Calculations on the reaction Sn-O + HF → Sn-F + H-O of one molecule with one Sn-O bond in ZnSnO3 with an amorphous structure (lowest found in a search over such bonds) with r²SCAN+rVV10 (remark: this method missed its lab check on reaction energies; a learned potential made the glass; the search is unsure in glasses with a metal; the attacked bond doesn't fully break) yield a reaction energy (from the free gas and the empty glass, negative if favourable) of -1.05 eV. With HSE06-D3(BJ)//r²SCAN+rVV10, we obtain for the reaction O-Hf(NMe2)3* + O → O-HfO(NMe2)2* + NMe2 (ligand's substitution by a radical; following O-H* + Hf(NMe2)4 → O-Hf(NMe2)3* + HNMe2; the grafted Hf is bonded to two O of the surface) on hydroxylated monoclinic-phase HfO2 (-111), OH site density 2.3 per nm² terminal plus 2.3 per nm² bridging (1.31 nm² cell) (remark: not checked against measurements) a reaction energy (from the separated reactants to the separated products) of -0.82 eV. With RPBE//rev-vdW-DF2, we obtain for the reaction Al(N(CH3)2)* → Al* + N(CH3)2* on Al-terminated NiAl(100) (remark: this method puts whole depositions too far uphill) a reaction energy (each species adsorbed separately) of -0.48 eV. With rev-vdW-DF2, we obtain for conversion of the ring species cyclo[CCCH2CH2CH(O)CCH2CH]* to cyclo[CCCH2CH2CH(O)CCHCH]* with release of H* onto Ir(100) (remark: not checked against measurements) a reaction energy (each species adsorbed separately) of -0.14 eV.